Calculated properties

## pristine (0001) facet of α-phase Al₂O₃, surface Al atom (bonded to 3 O, and to N of the adsorbate; 0.5 Å above the adsorbate-free surface's top heavy atom) beside the adsorbed product of the step Hf(NEtMe)4 → Hf(NEtMe)3* + NEtMe*, coverage 0.73 per nm²
r²SCAN on r²SCAN+rVV10 geometries results
remark: the product may have lower forms
initial-state Bader charge of Al (no core hole): 2.47 e
Bader charge on Al in the core-hole state, including the charge of the hole: 2.94 e